{"formula": "Si(100)-(2×1) slab with one OH at the same end of every dimer in a row and one H at the opposite end", "case": "surface O atom (bonded to Si, and to Si of the adsorbate; level with the adsorbate-free surface's top heavy atom; one of 2 alike) beside the adsorbed product of the step O-H* + O-Si(SiCl3)Cl2* → (O)2Si(SiCl3)Cl* + HCl (earlier: Si2Cl6 binds at O-H and loses Cl as HCl; SiCl3 = trichlorosilyl), areal coverage of 0.85 per square nanometer", "xc": "HSE06 ΔSCF on r²SCAN+rVV10 geometries", "remark": "its lab check passed, but had no case like this; the surface is metastable, as it has a lower form; the product may have lower forms", "O 1s core-level binding energy (CLBE, from the surface's pre-adsorption vacuum level, aligned to one measured peak) [eV]": 536.13}
{"formula": "(101) surface of α-cristobalite SiO2 with a single-silanol density of 4.9 nm⁻²", "case": "surface O atom (bonded to H and Si, and to Al of the adsorbate; 0.1 Å below the adsorbate-free surface's top heavy atom) beside the adsorbed product of the step O-AlEt2* + O3 → O-AlEt(OOOEt)* (earlier: AlEt3 monomer binds at O-H and loses Et as C2H6), areal coverage of 0.61 per square nanometer", "xc": "PBEsol ΔSCF on r²SCAN+rVV10 geometries", "remark": "its lab check passed, but had no case like this; the product may have lower forms", "O 1s core-level binding energy (CLBE, from the surface's pre-adsorption vacuum level, aligned to one measured peak) [eV]": 539.79, "ΔE_B(O 1s) relative to the substrate line [eV]": 1.85}
{"formula": "hydroxylated anatase TiO2(001), with 4.7 terminal OH per nm²", "case": "O atom (in C3H9O3Ti; bonded to C and Ti, and to Ti of the surface) of the adsorbed product of the step O-H* + Ti(OMe)4 → O-Ti(OMe)3* + MeOH, coverage 0.78 per nm²", "xc": "HSE06 ΔSCF on r²SCAN+rVV10 geometries", "remark": "its lab check passed, but had no case like this; the real surface's full reconstruction is left out; the product may have lower forms", "O 1s core-level binding energy (CLBE, from the surface's pre-adsorption vacuum level, aligned to one measured peak) [eV]": 537.29, "ΔE_B(O 1s) relative to the substrate line [eV]": 1.54}
{"formula": "0.25 ML O(hcp)/Ru(0001)-(2×2)", "case": "surface O atom (bonded to 2 Ru, and to Mo of the adsorbate; 0.5 Å above the adsorbate-free surface's top heavy atom) beside intact adsorbed Mo(C6H6)2, areal coverage of 0.99 per square nanometer", "xc": "PBEsol ΔSCF on r²SCAN+rVV10 geometries", "remark": "its lab check passed, but had no case like this; partly dissociated, with a bond stretched by over 18%; at best metastable, as a reacted form is lower; a bond of the surface opens", "O 1s core-level binding energy (CLBE, Fermi-level reference, aligned to one measured peak) [eV]": 530.51}